Compound; Space group; System; Theory; Remark; Defect formation energy at the valence band maximum (q = +4) [eV]; Defect formation energy at the valence band maximum (q = +3) [eV]; Defect formation energy at the valence band maximum (q = +2) [eV]; Defect formation energy at the valence band maximum (q = +1) [eV]; Defect formation energy at the valence band maximum (q = 0) [eV]; Defect formation energy at the valence band maximum (q = -1) [eV]
HfO2; P42/nmc, #137; nitrogen substituting for oxygen, in the growth that favours it most, with chemical potentials relative to the elements of -1.03 eV for N and -3.99 eV for O; r²SCAN with HSE06 band edges; not checked against measurements; -5.82; -4.03; -2.10; -0.09; 2.71; 4.41